(110) L10 NiCu surface, film thickness 10.6 Å
functional: BLYP
remark: doubtful
density of states within about 0.2 eV of the Fermi level: 1.456 states/eV per atom

Al, (311) film, about 11 Å thick, with Ti for the outermost Al
functional: RPBE
remark: doubtful
density of states within about 0.2 eV of the Fermi level: 0.836 states/eV per atom